Relaxed structures from a DFT study of Sn on Si's site at the C core of the Frank partial of vacancy type in SiC (P63mc)

They can include metastable forms and reference structures, such as a clean host or a free molecule. Learned potentials proposed many of the starting structures, and made any amorphous part.

The defect in the dipole's cell (C360Si359Sn, charge +2), relaxed in r2SCAN:
720
Lattice="15.9459 -19.0004 0.0069 16.0182 19.0004 0.1043 0 0 12.3107" pbc="T T T"
Si 17.688 -13.534 0.027
C 17.71 -11.62 0.04
C 15.939 -9.071 0.034
C 14.213 -6.497 0.032
Si 5.325 3.053 0.03
C 5.337 4.962 0.045
Si 21.255 -10.858 0.065
C 21.254 -8.979 0.063
Si 19.474 -8.421 0.056
Si 24.801 -8.034 0.07
C 19.489 -6.538 0.069
Si 15.997 -5.932 0.055
Si 21.243 -5.858 0.075
C 16.052 -4.063 0.081
C 21.262 -3.994 0.091
Si 12.59 -3.363 0.061
Si 17.814 -3.437 0.095
C 17.892 -1.564 0.13
C 12.741 -1.534 0.127
Si 11.048 -0.906 0.148
Si 16.158 -0.939 0.127
Si 21.367 -0.91 0.143
C 8.968 2.852 0.119
C 14.286 3.402 0.13
C 19.485 3.424 0.142
Si 10.734 3.746 0.126
Si 21.241 3.992 0.14
Si 16.03 4.056 0.13
C 10.68 5.598 0.105
Si 7.1 5.779 0.081
C 16.003 5.928 0.112
C 21.268 5.852 0.104
Si 12.456 6.374 0.107
Si 17.766 6.573 0.108
C 7.12 7.672 0.073
C 12.466 8.25 0.092
C 17.765 8.466 0.089
Si 10.66 8.686 0.085
Si 15.989 9.078 0.088
C 10.664 10.563 0.069
C 11.06 0.889 0.2
C 16.127 0.927 0.154
Si 14.395 1.544 0.151
Si 19.54 1.554 0.203
C 21.274 0.918 0.292
Si 9.269 1.02 0.264
Sn 6.273 0.353 1.247
C 8.049 -3.366 1.336
Si 7.998 -5.266 1.429
C 25.252 0.465 1.354
C 16.75 -16.743 1.527
C 13.22 -14.037 1.522
Si 15.015 -13.482 1.543
C 9.726 -11.105 1.519
Si 13.281 -10.828 1.544
C 7.948 -8.398 1.492
Si 11.524 -8.167 1.529
C 11.543 -6.287 1.532
C 6.181 -5.674 1.481
C 2.608 -2.916 1.478
Si 4.424 -2.324 1.465
Si 24.231 -1.102 1.542
C 4.279 -0.404 1.488
Si 0.731 0.332 1.498
Si 27.171 0.532 1.499
Si 2.617 2.907 1.542
C 18.595 -14.176 1.569
Si 20.371 -13.462 1.596
C 15.037 -11.567 1.559
C 20.389 -11.553 1.603
Si 18.595 -10.973 1.585
C 18.598 -9.082 1.59
C 13.272 -8.938 1.552
C 23.926 -8.741 1.609
Si 16.831 -8.451 1.579
Si 22.121 -8.293 1.606
C 16.855 -6.565 1.594
C 22.124 -6.429 1.612
Si 13.362 -5.85 1.57
Si 18.62 -5.931 1.609
Si 23.871 -5.705 1.605
C 18.66 -4.061 1.63
C 13.43 -4 1.601
C 23.85 -3.886 1.6
Si 15.212 -3.427 1.623
Si 20.409 -3.4 1.636
Si 9.878 -3.086 1.553
Si 25.501 -2.974 1.598
C 29.104 -2.935 1.582
C 30.859 -0.305 1.583
C 6.305 2.54 1.565
C 27.351 2.521 1.582
Si 29.168 3.029 1.605
Si 8.033 3.366 1.638
Si 23.867 3.8 1.58
C 8.027 5.246 1.628
C 23.924 5.645 1.592
C 13.365 5.835 1.649
Si 25.744 5.998 1.609
Si 9.776 6.111 1.64
Si 15.123 6.536 1.648
Si 20.409 6.509 1.64
C 9.796 7.985 1.627
Si 7.981 8.387 1.614
C 15.121 8.421 1.631
C 20.414 8.393 1.621
Si 23.99 8.712 1.605
Si 13.328 8.941 1.628
Si 18.653 9.079 1.625
C 13.319 10.839 1.611
C 18.643 10.981 1.611
Si 11.512 11.3 1.607
Si 22.207 11.408 1.603
Si 16.856 11.631 1.609
C 11.497 13.213 1.596
C 16.839 13.551 1.596
Si 13.216 14.087 1.591
Si 18.632 14.166 1.593
Si 14.958 16.754 1.582
C 15.311 -1.561 1.662
C 20.502 -1.541 1.674
C 10.086 -1.257 1.715
Si 13.594 -0.931 1.67
Si 18.747 -0.935 1.675
C 13.58 0.913 1.697
C 18.697 0.929 1.729
Si 11.852 1.496 1.719
Si 16.963 1.562 1.698
C 11.672 3.307 1.669
C 16.889 3.437 1.673
C 22.082 3.362 1.684
Si 13.411 3.987 1.667
Si 18.637 4.057 1.676
C 18.634 5.933 1.651
C 8.886 -0.296 1.877
Si 22.163 1.517 1.871
C 7.633 -0.808 2.341
Si 24.469 1.277 2.838
Si 7.26 -2.613 2.874
C 14.02 -16.689 3.04
Si 8.858 -7.878 3.028
C 8.86 -5.985 2.991
Si 5.33 -4.951 3.02
C 5.382 -2.975 2.991
C 1.67 -0.316 3.04
Si 3.482 0.327 3.047
Si 15.844 -16.087 3.064
C 15.897 -14.165 3.083
Si 17.689 -13.536 3.105
Si 12.37 -13.3 3.062
C 17.71 -11.623 3.118
C 12.379 -11.389 3.078
Si 15.935 -10.964 3.103
Si 21.257 -10.861 3.144
Si 10.634 -10.582 3.061
C 15.94 -9.072 3.112
C 21.255 -8.982 3.142
C 10.608 -8.694 3.063
Si 14.185 -8.374 3.097
Si 19.475 -8.422 3.134
Si 24.801 -8.035 3.148
C 14.213 -6.498 3.11
C 19.489 -6.539 3.147
C 24.804 -6.167 3.143
Si 15.997 -5.933 3.133
Si 10.691 -5.614 3.07
Si 26.524 -5.267 3.141
C 10.759 -3.753 3.099
Si 12.595 -3.367 3.142
Si 22.998 -3.312 3.138
C 26.495 -3.339 3.136
Si 28.153 -2.334 3.116
C 23.161 -1.417 3.111
C 28.045 -0.27 3.064
Si 29.932 0.358 3.113
C 3.554 2.26 3.077
Si 5.34 3 3.113
C 24.686 3.094 3.1
Si 26.53 3.324 3.127
C 5.353 4.926 3.135
C 26.591 5.245 3.147
Si 23.066 6.326 3.14
C 23.072 8.2 3.144
C 10.664 10.563 3.148
C 21.307 10.847 3.145
Si 14.175 11.552 3.147
Si 19.543 11.588 3.147
C 14.148 13.493 3.133
C 19.541 13.517 3.132
Si 15.927 14.187 3.133
C 15.896 16.118 3.123
Si 17.712 16.751 3.125
Si 21.243 -5.858 3.153
C 16.053 -4.063 3.16
C 21.262 -3.994 3.169
Si 17.814 -3.437 3.173
C 17.894 -1.565 3.208
C 12.76 -1.539 3.213
Si 11.073 -0.91 3.24
Si 16.161 -0.939 3.206
Si 21.366 -0.91 3.221
C 16.133 0.926 3.235
Si 14.403 1.544 3.232
C 8.967 2.839 3.187
C 14.288 3.403 3.21
C 19.484 3.423 3.22
Si 10.737 3.744 3.203
Si 21.241 3.992 3.218
Si 16.031 4.056 3.209
C 10.68 5.596 3.183
Si 7.104 5.769 3.161
C 16.004 5.928 3.19
C 21.267 5.852 3.182
Si 12.457 6.374 3.185
Si 17.767 6.573 3.187
C 7.121 7.666 3.154
C 12.466 8.249 3.17
C 17.766 8.466 3.168
Si 10.66 8.685 3.164
Si 21.319 8.953 3.155
Si 15.99 9.079 3.168
C 15.975 10.982 3.153
C 11.066 0.887 3.265
Si 19.538 1.553 3.281
C 21.273 0.918 3.369
Si 9.271 1.01 3.369
C 8.063 -3.414 4.431
C 25.252 0.465 4.431
Si 8.007 -5.291 4.518
Si 4.471 -2.295 4.54
C 16.758 -16.742 4.603
C 18.598 -14.181 4.645
C 13.22 -14.037 4.6
Si 15.014 -13.482 4.62
C 15.036 -11.567 4.637
C 9.726 -11.105 4.597
Si 13.281 -10.828 4.621
C 13.273 -8.939 4.63
C 7.949 -8.399 4.571
Si 11.525 -8.17 4.608
C 11.546 -6.292 4.612
Si 13.363 -5.852 4.649
C 6.183 -5.679 4.561
Si 9.875 -3.073 4.628
C 2.639 -2.885 4.553
Si 24.231 -1.101 4.619
C 4.432 -0.323 4.588
Si 0.749 0.334 4.576
Si 27.171 0.532 4.575
Si 2.627 2.902 4.62
Si 20.376 -13.474 4.673
C 20.391 -11.561 4.679
Si 18.596 -10.977 4.662
C 18.6 -9.084 4.668
C 23.927 -8.743 4.687
Si 16.832 -8.452 4.657
Si 22.122 -8.294 4.683
C 16.855 -6.566 4.672
C 22.124 -6.43 4.69
Si 18.62 -5.932 4.687
Si 23.871 -5.705 4.682
C 18.66 -4.061 4.709
C 13.433 -4.003 4.681
C 23.85 -3.886 4.678
Si 15.214 -3.428 4.702
Si 20.408 -3.4 4.714
Si 25.501 -2.974 4.676
C 29.107 -2.933 4.66
C 15.317 -1.563 4.744
C 30.87 -0.302 4.66
Si 6.147 0.418 4.706
C 6.295 2.348 4.654
C 27.351 2.521 4.659
Si 29.168 3.029 4.682
Si 8.025 3.313 4.721
C 11.67 3.305 4.75
Si 23.867 3.8 4.658
Si 13.41 3.986 4.746
C 8.017 5.211 4.705
C 23.923 5.646 4.669
C 13.364 5.834 4.727
C 18.634 5.933 4.729
Si 25.744 5.998 4.687
Si 9.773 6.098 4.718
Si 15.123 6.536 4.726
Si 20.409 6.509 4.718
C 9.794 7.977 4.704
Si 7.98 8.384 4.692
C 15.12 8.421 4.709
C 20.414 8.393 4.699
Si 23.99 8.712 4.684
Si 13.328 8.941 4.706
Si 18.654 9.08 4.703
C 13.32 10.84 4.689
C 18.645 10.983 4.689
Si 11.512 11.3 4.685
Si 22.206 11.405 4.682
Si 16.861 11.636 4.687
C 11.498 13.213 4.674
C 16.849 13.562 4.673
Si 13.218 14.088 4.669
Si 18.647 14.181 4.67
Si 14.963 16.757 4.659
C 20.502 -1.541 4.753
C 10.039 -1.23 4.778
Si 13.602 -0.932 4.751
Si 18.746 -0.935 4.754
C 13.581 0.912 4.774
C 18.697 0.929 4.809
Si 11.85 1.494 4.797
Si 16.963 1.561 4.779
C 16.889 3.437 4.752
C 22.082 3.362 4.762
Si 18.637 4.057 4.755
C 8.849 -0.166 4.918
Si 22.163 1.518 4.948
C 7.478 -0.7 5.162
Si 7.233 -2.548 5.87
Si 24.469 1.277 5.915
C 14.021 -16.688 6.115
Si 15.845 -16.086 6.139
Si 12.37 -13.3 6.139
Si 10.634 -10.583 6.14
C 10.609 -8.695 6.142
Si 8.859 -7.882 6.11
C 8.863 -5.991 6.076
Si 10.692 -5.613 6.146
Si 5.333 -4.943 6.096
C 5.382 -2.967 6.066
C 1.691 -0.311 6.117
C 28.045 -0.269 6.139
C 15.897 -14.164 6.159
Si 17.689 -13.537 6.181
C 17.709 -11.624 6.194
C 12.379 -11.389 6.156
Si 15.934 -10.964 6.18
Si 21.258 -10.863 6.218
C 15.94 -9.072 6.19
C 21.256 -8.983 6.218
Si 14.185 -8.374 6.175
Si 19.476 -8.423 6.211
Si 24.801 -8.035 6.225
C 14.213 -6.498 6.19
C 19.489 -6.54 6.224
C 24.804 -6.167 6.221
Si 15.997 -5.933 6.212
Si 21.243 -5.858 6.23
Si 26.524 -5.266 6.218
C 16.052 -4.063 6.24
C 21.262 -3.995 6.246
C 10.758 -3.749 6.171
Si 12.594 -3.366 6.219
Si 22.998 -3.312 6.215
C 26.495 -3.339 6.213
Si 28.153 -2.333 6.193
C 23.161 -1.417 6.189
Si 3.509 0.341 6.152
Si 29.933 0.359 6.187
C 3.554 2.266 6.166
Si 5.345 2.975 6.211
C 24.686 3.094 6.178
Si 26.53 3.324 6.204
C 5.357 4.908 6.205
C 26.591 5.245 6.225
Si 7.104 5.76 6.237
Si 23.067 6.326 6.218
C 7.122 7.659 6.229
C 12.465 8.248 6.248
C 23.072 8.2 6.222
C 17.766 8.467 6.245
Si 10.659 8.683 6.241
Si 21.319 8.954 6.234
Si 15.99 9.08 6.245
C 10.664 10.561 6.225
C 21.307 10.848 6.224
C 15.976 10.984 6.229
Si 14.176 11.553 6.225
Si 19.544 11.592 6.225
C 14.151 13.495 6.21
C 19.544 13.522 6.211
Si 15.932 14.191 6.21
C 15.904 16.123 6.199
Si 17.725 16.759 6.202
Si 17.814 -3.437 6.252
C 17.892 -1.564 6.289
C 12.751 -1.537 6.285
Si 11.062 -0.907 6.299
Si 16.158 -0.939 6.288
Si 21.366 -0.91 6.299
C 11.064 0.889 6.343
C 16.128 0.927 6.316
Si 14.396 1.544 6.315
C 8.96 2.836 6.277
C 14.286 3.402 6.289
C 19.485 3.423 6.298
Si 10.73 3.741 6.284
Si 21.241 3.992 6.296
Si 16.029 4.056 6.288
C 10.677 5.594 6.262
C 16.003 5.928 6.268
C 21.268 5.853 6.259
Si 12.455 6.373 6.263
Si 17.766 6.573 6.264
C 21.274 0.918 6.447
Si 9.266 1.003 6.394
Si 19.54 1.553 6.36
C 8.051 -3.37 7.483
C 25.252 0.465 7.508
C 6.182 -5.671 7.638
Si 7.999 -5.269 7.583
C 2.639 -2.884 7.633
Si 4.47 -2.281 7.623
Si 0.739 0.335 7.646
C 16.753 -16.741 7.679
C 18.596 -14.176 7.722
C 13.22 -14.037 7.677
Si 15.014 -13.482 7.697
Si 20.374 -13.47 7.744
C 15.036 -11.567 7.714
C 20.39 -11.559 7.75
C 9.726 -11.105 7.675
Si 18.596 -10.976 7.737
Si 13.281 -10.828 7.699
C 18.599 -9.084 7.745
C 13.272 -8.938 7.708
Si 16.832 -8.452 7.735
C 7.947 -8.398 7.65
Si 11.524 -8.167 7.686
C 16.856 -6.566 7.75
C 11.542 -6.286 7.692
Si 13.361 -5.85 7.728
Si 9.874 -3.082 7.701
C 29.107 -2.933 7.736
Si 24.232 -1.101 7.697
C 4.425 -0.324 7.695
C 30.865 -0.302 7.731
Si 27.171 0.533 7.652
C 27.351 2.521 7.736
Si 2.619 2.908 7.701
Si 23.867 3.8 7.736
C 23.924 5.646 7.747
Si 13.218 14.088 7.746
Si 18.647 14.184 7.748
Si 14.962 16.757 7.734
C 23.926 -8.743 7.763
Si 22.121 -8.293 7.759
C 22.124 -6.43 7.767
Si 18.621 -5.932 7.764
Si 23.871 -5.705 7.759
C 18.661 -4.061 7.786
C 13.427 -3.999 7.762
C 23.85 -3.886 7.755
Si 15.21 -3.426 7.781
Si 20.409 -3.4 7.792
Si 25.501 -2.974 7.753
C 15.304 -1.56 7.824
C 20.503 -1.541 7.831
C 10.046 -1.246 7.849
Si 13.584 -0.931 7.832
Si 18.748 -0.935 7.832
C 6.291 2.4 7.76
Si 29.168 3.03 7.759
Si 8.013 3.323 7.803
C 11.664 3.303 7.83
C 16.89 3.438 7.829
C 22.083 3.362 7.84
Si 13.406 3.985 7.824
Si 18.637 4.058 7.832
C 8.016 5.218 7.785
C 13.362 5.833 7.805
C 18.634 5.933 7.806
Si 25.744 5.998 7.765
Si 9.77 6.1 7.796
Si 15.122 6.535 7.803
Si 20.409 6.51 7.796
C 9.794 7.978 7.782
Si 7.98 8.383 7.768
C 15.12 8.421 7.786
C 20.414 8.393 7.777
Si 23.99 8.712 7.763
Si 13.328 8.941 7.783
Si 18.654 9.081 7.78
C 13.319 10.839 7.766
C 18.645 10.984 7.766
Si 11.512 11.299 7.761
Si 22.207 11.409 7.759
Si 16.861 11.637 7.765
C 11.498 13.213 7.75
C 16.849 13.563 7.751
C 8.844 -0.261 7.888
C 13.566 0.913 7.858
C 18.698 0.929 7.886
Si 11.83 1.49 7.876
Si 16.963 1.562 7.857
Si 22.163 1.518 8.026
C 7.543 -0.701 8.231
Si 6.104 0.495 8.16
Si 7.239 -2.576 8.971
Si 24.47 1.277 8.993
C 5.379 -2.961 9.147
C 14.019 -16.689 9.193
Si 15.842 -16.086 9.217
C 15.896 -14.163 9.236
Si 12.37 -13.299 9.217
C 12.379 -11.388 9.234
Si 10.633 -10.581 9.217
C 10.606 -8.691 9.219
Si 8.856 -7.872 9.186
C 8.854 -5.973 9.151
Si 10.686 -5.605 9.227
Si 5.33 -4.942 9.176
C 1.646 -0.313 9.188
C 28.043 -0.27 9.215
Si 3.444 0.326 9.221
C 3.541 2.27 9.242
Si 17.688 -13.534 9.259
C 17.709 -11.621 9.272
Si 15.934 -10.963 9.258
Si 21.256 -10.859 9.294
C 15.939 -9.071 9.267
C 21.255 -8.981 9.294
Si 14.185 -8.373 9.252
Si 19.474 -8.422 9.289
Si 24.801 -8.035 9.302
C 14.213 -6.497 9.266
C 19.489 -6.539 9.302
C 24.804 -6.167 9.298
Si 15.997 -5.933 9.289
Si 21.244 -5.858 9.308
Si 26.524 -5.267 9.295
C 16.052 -4.063 9.316
C 21.262 -3.995 9.324
C 10.744 -3.739 9.258
Si 12.584 -3.362 9.299
Si 17.814 -3.437 9.329
Si 22.998 -3.312 9.293
C 26.494 -3.339 9.29
Si 28.152 -2.334 9.269
C 23.162 -1.417 9.266
Si 29.928 0.358 9.262
Si 5.33 3.032 9.288
C 24.686 3.094 9.255
Si 26.53 3.324 9.282
C 5.343 4.945 9.286
C 26.591 5.245 9.303
C 10.675 5.595 9.34
Si 7.101 5.77 9.315
C 16.004 5.928 9.345
C 21.268 5.852 9.337
Si 23.067 6.326 9.296
Si 12.454 6.373 9.34
Si 17.766 6.573 9.341
C 7.121 7.666 9.307
C 12.464 8.248 9.325
C 23.071 8.2 9.3
C 17.765 8.467 9.322
Si 10.658 8.684 9.318
Si 21.319 8.955 9.311
Si 15.99 9.079 9.321
C 10.663 10.562 9.302
C 21.307 10.849 9.301
C 15.975 10.983 9.305
Si 14.175 11.552 9.302
Si 19.543 11.592 9.302
C 14.149 13.493 9.287
C 19.542 13.522 9.289
Si 15.928 14.189 9.287
C 15.896 16.119 9.275
Si 17.711 16.756 9.277
C 17.892 -1.564 9.364
C 12.722 -1.531 9.369
Si 11.02 -0.913 9.398
Si 16.158 -0.938 9.363
Si 21.367 -0.91 9.376
C 11.01 0.882 9.42
C 16.128 0.927 9.392
Si 14.396 1.545 9.388
Si 19.54 1.554 9.437
C 8.947 2.84 9.353
C 14.287 3.403 9.365
C 19.485 3.424 9.376
Si 10.726 3.742 9.36
Si 21.242 3.992 9.373
Si 16.03 4.056 9.364
C 21.274 0.918 9.525
Si 9.209 1.01 9.532
C 8.033 -3.352 10.578
Si 6.065 0.459 10.558
C 25.252 0.464 10.587
C 7.947 -8.396 10.726
C 6.179 -5.672 10.716
Si 7.992 -5.261 10.668
C 2.622 -2.893 10.708
Si 4.443 -2.283 10.702
Si 0.717 0.333 10.725
Si 27.171 0.532 10.73
C 16.747 -16.742 10.758
C 18.593 -14.173 10.8
C 13.22 -14.037 10.755
Si 15.015 -13.482 10.775
Si 20.365 -13.448 10.823
C 15.037 -11.567 10.792
C 20.385 -11.544 10.829
C 9.726 -11.105 10.752
Si 18.592 -10.97 10.816
Si 13.281 -10.827 10.777
C 18.597 -9.079 10.823
C 13.272 -8.938 10.785
C 23.926 -8.741 10.841
Si 16.831 -8.45 10.812
Si 22.121 -8.293 10.837
Si 11.524 -8.167 10.763
C 16.855 -6.564 10.827
C 22.124 -6.429 10.845
C 11.543 -6.287 10.766
Si 18.62 -5.931 10.842
Si 13.361 -5.85 10.803
Si 23.871 -5.705 10.837
C 13.428 -3.999 10.834
C 23.85 -3.887 10.833
Si 9.852 -3.056 10.792
Si 25.501 -2.974 10.831
C 29.103 -2.936 10.814
Si 24.232 -1.102 10.775
C 4.343 -0.332 10.76
C 30.851 -0.304 10.81
C 6.262 2.423 10.835
C 27.351 2.521 10.814
Si 2.615 2.908 10.78
Si 29.168 3.029 10.837
Si 23.867 3.8 10.813
C 23.924 5.646 10.825
Si 25.744 5.999 10.842
Si 7.98 8.388 10.846
Si 23.99 8.713 10.839
C 13.319 10.839 10.843
C 18.644 10.982 10.843
Si 11.511 11.3 10.839
Si 22.206 11.409 10.837
Si 16.858 11.634 10.842
C 11.497 13.213 10.828
C 16.844 13.558 10.828
Si 13.215 14.086 10.823
Si 18.64 14.178 10.826
Si 14.955 16.754 10.812
C 18.661 -4.061 10.863
Si 15.211 -3.426 10.856
Si 20.409 -3.4 10.869
C 15.306 -1.56 10.895
C 20.503 -1.541 10.908
Si 13.587 -0.931 10.902
Si 18.747 -0.935 10.908
C 13.563 0.913 10.924
Si 16.964 1.562 10.932
Si 7.998 3.326 10.884
C 11.666 3.302 10.901
C 16.89 3.438 10.906
C 22.083 3.362 10.917
Si 13.407 3.984 10.899
Si 18.637 4.058 10.91
C 8.014 5.223 10.863
C 13.363 5.833 10.882
C 18.634 5.934 10.884
Si 9.77 6.102 10.874
Si 15.122 6.535 10.88
Si 20.409 6.51 10.873
C 9.793 7.98 10.86
C 15.12 8.42 10.863
C 20.414 8.393 10.854
Si 13.328 8.941 10.86
Si 18.653 9.08 10.857
C 9.979 -1.214 10.957
C 18.698 0.929 10.963
Si 11.826 1.49 10.95
C 8.765 -0.132 11.119
Si 22.164 1.518 11.104
C 7.331 -0.611 11.489
Si 7.193 -2.532 12.05
Si 24.47 1.276 12.071
C 8.858 -5.978 12.224
C 5.352 -2.98 12.226
C 14.018 -16.689 12.272
Si 15.841 -16.087 12.296
C 15.896 -14.164 12.316
Si 12.37 -13.3 12.294
C 12.379 -11.388 12.311
Si 15.934 -10.963 12.336
Si 10.634 -10.581 12.294
C 10.607 -8.692 12.296
Si 14.184 -8.373 12.33
Si 8.857 -7.874 12.262
Si 10.688 -5.608 12.298
Si 5.322 -4.948 12.253
C 10.752 -3.743 12.323
Si 28.151 -2.335 12.348
C 23.162 -1.417 12.344
C 1.629 -0.318 12.261
C 28.042 -0.271 12.296
Si 3.424 0.318 12.28
Si 29.927 0.357 12.344
C 3.541 2.267 12.323
C 24.686 3.094 12.333
C 24.803 -6.167 12.376
Si 26.523 -5.267 12.374
Si 22.998 -3.312 12.371
C 26.494 -3.34 12.368
Si 26.53 3.324 12.36
C 26.591 5.245 12.38
Si 23.067 6.326 12.373
C 23.071 8.2 12.377
Si 21.319 8.954 12.389
C 21.306 10.848 12.378
C 15.974 10.981 12.383
Si 14.174 11.551 12.38
Si 19.541 11.588 12.379
C 14.146 13.491 12.365
C 19.536 13.514 12.366
Si 15.924 14.184 12.365
C 15.889 16.115 12.353
Si 17.702 16.749 12.356
